First-principles data

Within PBEsol on HSE06 geometries, substitutional fluorine on the oxygen site complexed with a gallium vacancy defect in beta-Ga2O3 (charge +1, spin 3/2, on the Ga site with 4 O at a mean 1.84 Å and the O site with 3 Ga at a mean 1.91 Å, about Cs symmetry, nucleus: O with 2 Ga at 1.87 to 1.99 Å, with the most spin, mean of 2 alike) (remark: the ground state is unsure) is found to have an isotropic ¹⁷O HFCC of -10.6 MHz, an electron–nuclear dipolar coupling constant T for ¹⁷O (A∥ = A_iso + 2T) of -34.2 MHz, an oxygen-17 quadrupole coupling constant (QCC) of -9.14 MHz and a spin-up minus spin-down electron count in the atom's Voronoi cell of 0.746 electrons.
The reaction SiH3Me → SiH2Me* + H* (SiH3Me = methylsilane) on Ge(100)-(2×1):H with one H per dimer atom (10 Pa gas pressure, 1.28 nm² cell) was studied in transition-state theory on r2SCAN+rVV10 (remark: this method missed its lab check on sticking probabilities; the product can fall back, so it assumes a further step that takes 1 s; with estimated vibrations), where its log₁₀ of the net reaction rate per surface site (s⁻¹) at 150 °C, side reactions ignored equals -18.0, its log₁₀ of the net reaction rate per surface site (s⁻¹) at 250 °C, side reactions ignored equals -14.2, its log₁₀ of the net reaction rate per surface site (s⁻¹) at 350 °C, side reactions ignored equals -11.6 and its log₁₀ of the net reaction rate per surface site (s⁻¹) at 450 °C, side reactions ignored equals -10.2.
C on N's site in beta-Si3N4 (space group P63/m) (on the N site with 3 Si neighbours at a mean 1.73 Å, net spin 0 μB at charge +1 and 1 μB at charge 0) was studied in DD-r2SCAN + one-dimensional multiphonon theory with HSE06 coupling (remark: one vibration describes it poorly; such values missed their lab check badly, and real capture can be far faster), where its hole-capture cross section of the 0 charge state at 300 K, direct multiphonon process equals 2e-14 cm².
Within rev-vdW-DF2, SiH3 adsorbed on the clean Mo(110) surface (adsorbed as the whole molecule, 0.89 per square nanometre) (remark: at best metastable, as a reacted form is lower in r2SCAN+rVV10) is found to have a closest bonding distance of adsorbate Si to surface Mo of 2.54 Å.
Substitutional palladium on the gallium site in wurtzite GaN (space group P63mc) (net magnetization 3 μB (q = 0), 2 μB (q = -1)) was studied in r2SCAN (remark: such energies were too low in their lab check), where its vertical emission energy for radiative electron capture at charge state 0 equals 0.26 eV, its vertical photoionization energy for electron emission from charge state -1 equals 1.14 eV, its vertical emission energy for recombination of a valence band hole with the defect in charge state -1 equals 1.23 eV and its vertical photoionization energy for hole emission from charge state 0 equals 2.10 eV.
Within LAK on r2SCAN geometries, an In atom (bonded to 6 O; 2.94 Å from the defect) at interstitial H (charge +1; as a hydroxyl; nearest metals Ga at 2.4 Å, Ga at 2.4 Å, In at 2.9 Å, In at 3.1 Å and Ga at 3.1 Å) in amorphous In-Ga-Zn oxide (In:Ga:Zn = 2:2:1) (remark: such values missed their lab check, which had only other elements; a learned potential made the glass) is found to have a QCC C_Q for In-115 of -140 MHz.
SrPdIn2 (space group Cmcm) (DFT-r2SCAN optimised structure, a0 < c0 < b0) was studied in LAK, where its ballistic-limit conductance per cross-sectional area, current crossing the (111) plane equals 0.399 ×10¹⁵ S/m².
Within transition-state theory on ωB97M-V//PBE0-D3(BJ), the gas-phase reaction ZrCl3(OtBu) → ZrCl3(OH) + Me2C=CH2 (remark: not checked against measurements) is found to have a log10 of the first-order rate coefficient at the high-pressure limit, in s⁻¹, at 200 °C of -7.7, a log10 of the first-order rate coefficient at the high-pressure limit, in s⁻¹, at 300 °C of -3.9 and a log10 of the first-order rate coefficient at the high-pressure limit, in s⁻¹, at 400 °C of -1.2.
SiOC(CH3)(CHC(CH3)(O))(a) fragmentation to acac(a) + Si(a) on (211)-oriented iridium (acac: acetylacetonate) was studied in r2SCAN+rVV10//rev-vdW-DF2 (remark: the same calculation in rev-vdW-DF2 missed its lab check; a much lower path may exist; an earlier saddle may be higher; no saddle, and the path may rise further), where its ΔE_max of the proposed path vs. adsorbed reactant equals 1.48 eV.
the step in which adsorbed Ru(C2H5) and adsorbed O react to give adsorbed Ru(CH3CH) and adsorbed OH on Ru(10-15) was studied in optB88-vdW//rev-vdW-DF2 (remark: the same calculation in rev-vdW-DF2 missed its lab check), where its ΔE‡ from the separately adsorbed reactants equals 1.17 eV.
Within a collision-limit estimate on r2SCAN-D4//PBE0-D3(BJ), the gas-phase reaction MgCp2(NH3) → MgCp2 + NH3 (remark: not checked against measurements) is found to have an upper bound on log10(k∞/s⁻¹) at 200 °C of 12.0, an upper bound on log10(k∞/s⁻¹) at 300 °C of 12.6 and an upper bound on log10(k∞/s⁻¹) at 400 °C of 13.1.
Within HISS, H interstitial defect in the vicinity of the monoclinic HfO2(001)/a-SiO2 interface (distance to interface 1 = 6.3 Å, in a-SiO2, CN(O) = 1 at q = +1, CN(Si) = 1 at q = -1) (remark: one site in one model; shallow levels aren't counted; its depth differs with its charge) is found to have a most stable charge state for EF at the valence band maximum of monoclinic HfO2 of 1 e and a most stable charge state with the Fermi level at the conduction-band minimum of monoclinic HfO2 of -1 e.
Within DD-PBE0 on HSE06 geometries, a silicon vacancy defect complexed with an oxygen interstitial defect in 4H-SiC (4H polytype, charge -1, spin 1/2, on the hexagonal site of Si, about Cs symmetry, nucleus: C with 3 Si at 1.82 to 1.84 Å, with the most spin) is found to have a ¹³C Fermi contact term a of 111 MHz, a ¹³C anisotropic hyperfine parameter b (A∥ = a + 2b) of 59.1 MHz and a spin-up minus spin-down electron count in the atom's Voronoi cell of 0.642 electrons.
gaseous FeOCl (name: chlorooxoiron) was studied in binary-encounter-Bethe (BEB) theory on Hartree-Fock orbitals with an ωB97M-V threshold (remark: not checked against measurements; its ionization threshold is unsure; Hartree-Fock's electronic state may differ from DFT's; a ground state's spin is unsure), where its total electron impact ionisation cross-section at 100 eV equals 7.12 Å², its total electron impact ionisation cross-section at 200 eV equals 6.07 Å², its total electron impact ionisation cross-section at 500 eV equals 3.85 Å² and its total electron impact ionisation cross-section at 1000 eV equals 2.42 Å².
Within r2SCAN, the bcc Mo(110) / 7.2 N atoms per nm² / hcp Ru(0001) junction (stacking from bottom to top, 14:15 coincidence cell, strain ≤ 1.4%, close-packed rows rotated by 11° from one crystal to the next) (remark: this method missed its lab check; an idealized interface; the parted faces rebuild) is found to have a minimum work of separation of 3.85 J/m².
The reaction O-H* + MoOF4 → O-MoOF3* + HF at a full inhibitor layer of bis(dimethylamino)dimethylsilane (bound by SiMe2(NMe2)2 + H* → SiC4H12N* + C2H7N; 2.1 per nm²), less one molecule per cell, on a-SiO2 with an OH site density of 4.1 sites/nm² (1.45 nm² supercell) was studied in HSE06-D3(BJ)//r2SCAN+rVV10 (remark: not checked against measurements; one patch of a glass that a learned potential made; the reference layer relaxed to a lower form; the slab has a lower form), where its transition-state energy referenced to the reactants at infinite separation equals 0.05 eV, its ETS(inhibited) − ETS(uninhibited), each at its best site equals 0.56 eV, its energy of the adsorbed products relative to the separated reactants equals -0.28 eV and its reaction energy from the separated reactants to the separated products equals 0.15 eV.
Within ωB97M-V//ωB97X-D3(BJ), gaseous SiMe2(SiMe3) (name: dimethyl(trimethylsilyl)silicon) is found to have a positive-ion energy change on relaxing from the neutral's geometry of -0.80 eV and a ΔE for anion relaxation from the neutral equilibrium structure of -0.60 eV.
monoclinic (P21/c) Hf0.5Zr0.5O2 with Gd on 12.5% of the cation sites, Ce on 6.25% of the cation sites and compensating vacancies on 3.12% of the O sites (stress-free, one quasi-random Hf13Zr13Gd4Ce2O62 cell) was studied in HSE06 (remark: not checked against measurements; 4f levels left out), where its calculated bandgap (counting any defect levels) equals 3.7 eV.
Within CCSD(T)//ωB97X-D3(BJ), the dissociative attachment process e + RuCl(NH2) → Cl + Ru(NH2)⁻ in the gas phase (remark: not checked against measurements; a ground state's spin is unsure) is found to have an Eth (thermochemical, 0 K) of 3.27 eV.
the aqueous reaction H2O + SiF(OH)(OSiH3)2 → SiH3(OH) + SiF(OH)2(OSiH3) (undissociated molecules at 1 mol/L in pure water, no explicit solvent) was studied in ωB97M-V/C-PCM//B3LYP-D4 (remark: checked against only a few measurements), where its Gibbs free energy change for the reaction at 25 °C equals 4.3 kJ mol⁻¹.
C15 TaV2 (DFT-r2SCAN optimised crystal structure) was studied in LAK, where its ρλ at constant λ equals 10.9 ×10⁻¹⁶ Ω m².
Within r2SCAN on r2SCAN+rVV10 geometries, a free-standing (110) film of 8 cation layers cut from monoclinic (P21/c) HfO2 (with 4 H2O taken up on each face per 38 Å² cell) (remark: not checked against measurements; some molecules are loosely bound and turn easily; sensitive to the arrangement of H) is found to have an absolute value of the vacuum-level discontinuity across the film of 0.01 eV.
An In atom (neighbours O at 2.06, 2.06, 2.11 and 2.14 Å; nearest metal Zn at 3.19 Å; 2.31 Å from the defect) at an O vacancy (charge +2; the missing O was bonded to 2 In and 1 Ga; nearest metals In at 2.3 Å, In at 2.4 Å, Ga at 2.6 Å, Zn at 3.4 Å and Ga at 3.5 Å) in amorphous indium gallium zinc oxide with an atomic ratio of In:Ga:Zn = 3:1:2 was studied in r2SCAN (remark: such values missed their lab check, which had only other elements; a learned potential made the glass), where its QCC C_Q for In-115 equals 182 MHz and its η (EFG) equals 0.51.
wurtzite-structure Al0.75Sc0.25N containing 4.17 at.% zinc and 4.17 at.% silicon relative to total cations (zero stress, one Al32Sc12Si2Zn2N48 special quasirandom structure (SQS)) was studied in r2SCAN+rVV10, where its average Born dynamical charge of Zn transverse to the c axis equals 1.79 e, its mean Born dynamical charge of Zn along [0001] or [001] (c axis) equals 1.91 e, its average Born dynamical charge of N transverse to the c axis equals -2.70 e and its mean Born dynamical charge of N along [0001] or [001] (c axis) equals -2.86 e.